First-principles data

Task: estimate the r2SCAN result for MnCe₂N₃ (space group Immm) (remark: without LO-TO splitting).
Answer: highest zone-center phonon 679 cm-1